Calculated properties

Y₂PdAg (space group P4/mmm) / r2SCAN meta-GGA / density of states N(E) averaged over approximately EF ± 0.4 eV 0.659 states/eV per atom
TiTa₂B₄ (space group Immm), tantalum-site tungsten, substituted fraction x = 1/10 / r2SCAN meta-GGA / substitution energy 0.9 eV
MnCo₂Sn (space group Fm-3m) / DFT-LDA / density of states N(E) averaged over approximately EF ± 0.4 eV 0.544 states/eV per atom / spin polarization near EF 31.47 % / maximum spin magnetic moment on a single atom 3.199 μ_B; vs experimental value: ordered moment 3.6 μB (L2_1, for Mn)
Fe₃Sn (space group Fm-3m) / MS-PBEl (remark: doubtful: it includes the strain energy of another functional's geometry) / enthalpy of formation 0.0 eV per atom
PdAl (space group P2₁3), aluminum-site copper, substituted fraction x = 1/16 / r2SCAN meta-GGA / unit-cell edge length a 4.860 Å / mean distance between the dopant and its 7 nearest neighbours 2.644 Å / volume change per atom -0.294 %
ordered InAs₀.₂₅Sb₀.₇₅ (space group P-1), arsenic-site phosphorus, substituted fraction x = 1/4 / GAM / density of states N(E) averaged over approximately EF ± 0.4 eV 0.558 states/eV per atom
MgV₂O₆ (space group C2/c), (001) facet, thickness t = 10.8 Å / DFT (PBEsol) / electron affinity (EA) 5.5 eV
InGa₃Al₄Sb₇As (space group P1) / HSE06 hybrid DFT / ΔE_mix vs. C2 InGa₃Al₄As₈ and C2 InGa₃Al₄Sb₈ 9.485 meV atom⁻¹
InSbSe3, sheet / TPSS / ionization potential 5.3 eV
RhCu7 (space group Fm-3m), neutral C interstitial, 32-atom cell / LAK / density of states N(E) averaged over approximately EF ± 0.4 eV 0.341 states/eV per atom
Al₄N₃P (space group P3m1), phosphorus-site tellurium, substituted fraction x = 1/4 / TPSS (remark: doubtful: it includes the strain energy of another functional's geometry) / substitution energy 2.1 eV
Ag₄TaVP₂O₁₂ (space group Cm) / r2SCAN meta-GGA (remark: doubtful) / hole conductivity effective mass (directional harmonic mean) 4.391 m_0
La₄RhGa₃ (space group Pmm2), lanthanum-site zirconium (next to 7 Ga), substituted fraction x = 1/16 / r²SCAN+SOC / density of states N(E) averaged over approximately EF ± 0.4 eV 0.853 states/eV per atom
AgCuAu₂Sn₂ (space group Immm), (001) facet, thickness t = 20.3 Å / rev-vdW-DF2 / surface energy per unit area 0.7 J/m2
WAu (space group Pm-3m), (110) facet, thickness t = 18.1 Å / r2SCAN meta-GGA / mean nearest-neighbour (NN) spacing 2.749 Å / distance between the top and bottom atomic planes of the slab 17.07 Å / shortest interatomic distance 2.728 Å
VRuCoGa (space group F-43m), (110) facet, thickness t = 6.2 Å / r2SCAN meta-GGA (remark: doubtful) / magnetization M 0.1 μB per atom
jimboite (Mn₃B₂O₆), oxygen-site selenium (site 1 of 2), substituted fraction x = 1/24 / r2SCAN meta-GGA (remark: not the ground state) / substitution energy 5.2 eV
LaAsO₄ (space group I4₁/a), arsenic-site tin, substituted fraction x = 1/4 / optB88-vdW / total spin magnetic moment of the cell 1 μ_B / maximum spin magnetic moment on a single atom 0.111 μ_B
CoNi₂Cu₃Al₆ (space group Cmmm), neutral aluminum on the copper site (next to 8 Al, 3 Cu and 3 Ni), vs. pure elements, 24 atoms/cell / HSE06 hybrid DFT (remark: doubtful: it includes the strain energy of another functional's geometry) / ΔEf 1.3 eV
La₆CuSe₅ (space group C2/m), neutral vacant lanthanum site (site 2 of 2), vs. pure elements, 36 atoms/cell / SevenNet-l3i5 (machine-learned potential) / ΔEf 2.1 eV
MgCuAs, film with its surfaces parallel to the (11-20) planes, thickness t ≈ 8 Å (ordered-cell indices) / HSEsol+SOC (remark: doubtful: this k-mesh is coarse for a metal) / electron affinity (EA) 4.0 eV
Ir₂NiGe₄ (space group C2/m), (001) facet, thickness t = 11.1 Å / r2SCAN meta-GGA / WF 4.8 eV
RuAl8 (space group I4/mmm), (001) surface, 7.8 Å film / HSE06 hybrid DFT (remark: doubtful) / density of states N(E) averaged over approximately EF ± 0.2 eV 0.269 states/eV per atom
Ir4Cu (space group I4/m), Ag substituting for Ir, 25% Ag / r2SCAN meta-GGA / c lattice constant 3.828 Å / mean distance between the dopant and its 12 nearest neighbours 2.735 Å / volume change per atom 3.513 %